Computed values

Calculations on an O atom (bonded to 2 In and 2 Zn; 3.75 Å from the defect) at an O vacancy (charge +2; the missing O was bonded to 1 In, 1 Ga and 1 Zn; nearest metals In at 2.6 Å, Zn at 2.9 Å and Zn at 3.4 Å) in amorphous InGaZnO4 of low density (5.24 g/cm³) with HSE06 on r²SCAN geometries (remark: such values missed their lab check; a learned potential made the glass; includes a lasting rearrangement of the glass) yield a C_Q(¹⁷O) of 3.40 MHz.
With optB88-vdW//rev-vdW-DF2, we obtain for CH3C* + O* → CH2C* + OH* on W(110) (remark: not checked against measurements) a reaction energy for separately adsorbed reactants and products of 1.29 eV.
Calculations on the gas-phase DEA channel ZrCl4(thf) + e⁻ → Cl⁻ + ZrCl3(thf) (thf: tetrahydrofuran) with B2GP-PLYP-D3(BJ)//ωB97X-D3(BJ) (remark: not checked against measurements) yield an Eth (thermochemical, 0 K) of 1.31 eV.
With HSE06-D3//r²SCAN+rVV10, we obtain for SiH4 adsorbed on bare α-quartz SiO2(0001), closed by siloxane bridges (coverage 0.70 per nm², intact) (remark: not checked against measurements) a ΔE_ads (negative means binding) of -0.24 eV.